First-principles data

Calculations on an O atom (bonded to 1 In, 2 Ga and 1 Zn; to 1 In, 2 Ga and 2 Zn without the defect; 3.96 Å from the defect) at an O vacancy with one H 2.3 Å away (charge -1; as H on metal; the missing O was bonded to 3 In and 1 Ga; the metals nearest to the vacant site are In at 1.9 Å, In at 1.9 Å, Ga at 2.1 Å, In at 2.6 Å and Ga at 3.6 Å) in amorphous InGaZnO4 (a-InGaZnO4) with HSE06 on r²SCAN geometries (remark: such values missed their lab check; a learned potential made the glass; it may ionize in a larger cell; metals trap two of the electrons, and in HSE06 such forms are almost never as stable as charge +1) yield a ¹⁷O QCC (C_Q) of 2.59 MHz.

With r²SCAN+rVV10, we obtain for the reaction O-Zr(C5H5)(NMe2)2* + NH3 → O-Zr(NH2)(NMe2)2* + CpH (co-reactant's ligand exchange; following O-H* + ZrCp(NMe2)3 → O-Zr(C5H5)(NMe2)2* + HNMe2; the grafted Zr is bonded to one O of the surface) on α-cristobalite SiO2(101) with 4.9 single silanols per nm² (1.63 nm² cell) a position of the slab's highest filled level on the vacuum scale prior to the reaction step of -5.35 eV, a lowest unoccupied orbital energy of the unreacted slab on the vacuum scale of -1.30 eV, a transition-state shift in the cell's outward dipole with respect to the surface before the reaction step of -0.32 e Å and a Hirshfeld partial charge of the reacting Zr at the TS of 1.00 e.

With harmonic transition-state theory on RPBE//rev-vdW-DF2, we obtain for the reaction Rh(CH2CHCH2)(CO)2* → Rh(CH2CHCH)(CO)2* + H* on Al/Rh-terminated RhAl(110) precovered with 15.8 Rh per nm² (1.01 nm² cell) (remark: may be too fast, as any rise to the separated fragments isn't counted) a log10 of the reaction probability per gas-surface collision at 300 °C of 0.0.

Calculations on interstitial F at the As core of the perfect 60° dislocation in GaAs [F-43m] (Burgers vector 1/2⟨110⟩, line along ⟨110⟩, glide plane (111), core structure: glide set, with a 5/7 ring and a single period, one defect per 16.0 Å of line) with DFT (r2SCAN) (remark: this method missed its lab check in Si; includes the potential of a charged line, which depends on the cell) yield a segregation energy from the bulk (charge state -1) to the dislocation core (charge state +1), Fermi level at mid-gap, sign chosen so that positive means attraction of 0.75 eV and a binding energy to the dislocation in charge state -1 (positive = attractive) of 0.51 eV.

Calculations on a Zn atom (bonded to 4 O; 2.41 Å from the defect) at an O vacancy holding two H (charge 0; as two H on metals; the missing O was bonded to 2 Ga and 2 Zn; nearest metals Zn at 1.7 Å, Ga at 2.0 Å, Ga at 2.2 Å, Zn at 2.4 Å and Zn at 3.5 Å) in amorphous gallium zinc oxide with an atomic Ga:Zn ratio of 2:1 with LAK on r²SCAN geometries (remark: such values missed their lab check; a learned potential made the glass; the sign means little, as η is near 1) yield a QCC C_Q for Zn-67 of -23.1 MHz.

Calculations on zirconium at the yttrium position in cubic Y2O3 [Ia-3, no. 206] (charge 0, spin 1/2, on the Y site with 6 O at a mean 2.28 Å, about C3 symmetry, nucleus: O with 4 Y at 2.25 to 2.32 Å, 5.75 Å from the atom with the most spin, mean of 3 alike) with PBEsol on HSE06 geometries yield a ¹⁷O Fermi contact term of -4.01 MHz, an axial component of the ¹⁷O hyperfine tensor, (A∥ − A_iso)/2 of -0.26 MHz, a ¹⁷O quadrupole coupling constant of -0.99 MHz and a net spin within the atom's Voronoi cell of 0.003 electrons.

With RPBE//rev-vdW-DF2, we obtain for NH2(ads) → NH(ads) + H(ads) on HfSi(210) (Si termination, b < c < a setting) a transition-state energy relative to the adsorbed reactant of 1.09 eV.

Calculations on a Ge dangling bond (backed by two Si and one Ge) near the interface of SiO2 on relaxed Si0.75Ge0.25(001) (1.4 Å into the Si0.75Ge0.25 from interface 1, total charge +1, reaction: Ge-H + H on an anion → bare Ge + H2) with DFT (r2SCAN) (remark: one path at one site in one model; the same calculation in HSE06 missed its lab check) yield a transition state energy (ETS) with respect to the isolated neutral DB, gaseous H2 and a hole at the Si0.75Ge0.25 valence band edge of 0.62 eV and a final-state energy minus the summed energies of the lone neutral dangling bond, gas-phase H2 and a hole at the Si0.75Ge0.25 valence band edge of 0.29 eV.